Simulation summary

compound	symmetry	method	result
TiPdSi	Pnma	r2SCAN	atomic volume 15 Å³ per atom
BeSiN2	P212121	a calculation of effective masses (r²SCAN on HSE06's structure, without spin-orbit coupling)	energy separation between the highest and second-highest valence bands at the VBM k-point 0.42 eV